[r2SCAN ΔSCF on r2SCAN+rVV10 geometries] p(2×1)-O/Mo(110) (0.5 ML, threefold hollow), surface Mo atom (bonded to O and 10 Mo, and to F of the adsorbate; 1.1 Å below the adsorbate-free surface's top heavy atom; one of 3 alike) beside intact adsorbed MoF6, surface concentration Γ = 0.89 nm⁻² (remark: its lab check passed, but had no case like this; partly dissociated, with a bond stretched by over 18%; at best metastable, as a reacted form is lower; a bond of the surface opens): BE(Mo 3d5/2) relative to the Fermi edge with single-line experimental calibration = 228.16 eV, XPS chemical shift of Mo 3d5/2 from the substrate component = 0.26 eV, initial-state contribution to the substrate-referenced molybdenum 3d5/2 binding-energy shift = 0.43 eV, screening component of the substrate-referenced molybdenum 3d5/2 binding-energy shift = -0.17 eV